{"formula": "Y2Au3Al4Sn", "sg": "P-4m2", "case": "neutral Al-on-Y antisite, 40-atom cell", "xc": "optB88-vdW", "density of states within about 0.4 eV of the Fermi level [states/eV per atom]": 0.330}